First-principles data

[GGA-PBEsol] CdMn2O6Si (P-3m1, trigonal) (remark: not the ground state): cell volume per atom = 11 Å^3/atom
[GGA-PBE] InN4Sc2Y (I-4m2, tetragonal), +1% isotropic strain within the (001) plane: cell volume per atom = 13 Å^3/atom